monoclinic Zr<sub>4</sub>CO [P2/m, no. 10] by HSE -> lowest q = 0 optical phonon frequency ν<sub>opt</sub> (minus sign if imaginary) 117.8 cm-1
orthorhombic Be<sub>2</sub>PN<sub>3</sub> [Cmc2<sub>1</sub>, no. 36] by PET-OMAD-S (machine-learned potential) -> Voigt–Reuss–Hill shear modulus 174.3 GPa, Hill-averaged Young's modulus 413.6 GPa, Poisson's ratio (Voigt–Reuss–Hill average) 0.186, polycrystalline P-wave velocity 11.84 km/s, v<sub>t</sub> (polycrystal) 7.352 km/s, elastic Debye temperature θ<sub>D</sub> 1216 K